Calculated properties

According to r²SCAN+U, NiCrF$_6$ (space group R$\bar{3}$) has a density of 4.04 g/cm³.
According to r2SCAN meta-GGA, Mn$_2$FeNiBe$_4$ (space group P4/mmm) has a density of 5.64 g/cm³, a cohesive energy of 4.09 eV/atom and a states at Fermi level of 0.272 per eV per atom.
According to r2SCAN meta-GGA, LuCuS$_2$ (space group P6$_3$mc) has a density of 6.48 g/cm³, an energy above competing phases of -16 meV/atom and a cohesive energy of 5.09 eV/atom.
According to DFT (PBE), Y$_2$Hf$_5$O$_{13}$ (space group P1) has a density of 8.71 g/cm³ and a cohesive energy of 7.52 eV/atom.
According to r²SCAN+rVV10, AgPb$_2$YSe$_4$ (space group Cmmm) has a density of 7.24 g/cm³ and a cohesive energy of 4.06 eV/atom.
At the r²SCAN+U level, HgBe$_3$CrCl$_8$ (space group C2) shows a density of 3.07 g/cm³ and an energy above competing phases of 56 meV/atom.
According to r2SCAN meta-GGA, Hf$_6$Nb$_2$Ni$_2$Al$_9$ (space group P$\bar{6}$m2) has a density of 8.45 g/cm³, a cohesive energy of 5.36 eV/atom and a states at Fermi level of 0.64 per eV per atom.
According to r²SCAN+rVV10, WSe$_3$Br$_6$ (space group R$\bar{3}$) has a density of 4.81 g/cm³, an energy above competing phases of 28 meV/atom and a cohesive energy of 2.89 eV/atom.
At the r²SCAN+U+rVV10 level, Mn3O4 (space group I41/amd) shows a density of 4.85 g/cm³ and an energy above competing phases of -50 meV/atom. In experiments on it, the density is 4.8 g/cm³ (hausmannite).
At the r2SCAN meta-GGA level, Hf3Pd2 (space group I4/mmm) (no spin) shows a density of 13.12 g/cm³, a cohesive energy of 5.99 eV/atom and a states at Fermi level of 0.96 per eV per atom.
At the r²SCAN+rVV10 level, RaO (space group Fm-3m) shows a density of 8.68 g/cm³, an energy above competing phases of -577 meV/atom and a cohesive energy of 4.86 eV/atom.
At the r²SCAN+rVV10 level, CsRbPbI6 (space group F-43m) shows a density of 4.99 g/cm³, an energy above competing phases of 116 meV/atom, a cohesive energy of 2.44 eV/atom and a states at Fermi level of 0.30 per eV per atom.
At the r²SCAN+U+rVV10 level, VOCl (space group Pmmn) shows a density of 3.46 g/cm³ and an energy above competing phases of -27 meV/atom. As measured, it has a density of 3.45 g/cm³ (X-ray density).
According to r²SCAN+rVV10, Tl$_2$AgSbS$_4$ (space group Cc) has a density of 5.90 g/cm³ and a cohesive energy of 3.15 eV/atom.
At the r2SCAN meta-GGA level, UNb2O8 (space group Cmm2) shows a density of 5.36 g/cm³, an energy above competing phases of 44 meV/atom and a cohesive energy of 6.70 eV/atom.
At the DFT (PBE) level, La2Lu3P4 (space group R-3m) shows a density of 6.79 g/cm³, an energy above competing phases of 48 meV/atom, a cohesive energy of 5.24 eV/atom and a states at Fermi level of 0.52 per eV per atom.
According to r2SCAN meta-GGA, K4Ge2Os2O11 (space group R-3m) has a density of 5.53 g/cm³, an energy above competing phases of 108 meV/atom and a cohesive energy of 4.67 eV/atom.
At the r²SCAN+rVV10 level, RuI$_2$F$_4$ (space group P$\bar{1}$) shows a density of 5.21 g/cm³, an energy above competing phases of 42 meV/atom and a cohesive energy of 3.23 eV/atom.
According to r2SCAN meta-GGA, HfNi$_3$H$_4$ (space group R3m) has a density of 9.33 g/cm³, an energy above competing phases of 56 meV/atom, a cohesive energy of 3.93 eV/atom and a states at Fermi level of 0.12 per eV per atom.
According to r²SCAN+rVV10, Cs4Cu2Cd5Se8 (space group I222) has a density of 5.57 g/cm³ and a cohesive energy of 3.01 eV/atom.
At the r²SCAN+D4 level, MoSi2N4 (space group P63/mmc) shows a density of 4.86 g/cm³.
According to r²SCAN+D4, NOI (space group C2/m) has a density of 3.64 g/cm³ and an energy above competing phases of 324 meV/atom.
At the r2SCAN meta-GGA level, NaInCr$_2$O$_8$·2H$_2$O (space group C2/m) shows a density of 3.30 g/cm³, an energy above competing phases of -17 meV/atom and a cohesive energy of 4.29 eV/atom.
According to r2SCAN meta-GGA, FeBe$_4$Ga (space group F$\bar{4}$3m) has a density of 4.91 g/cm³, an energy above competing phases of 46 meV/atom, a cohesive energy of 3.85 eV/atom and a states at Fermi level of 0.28 per eV per atom.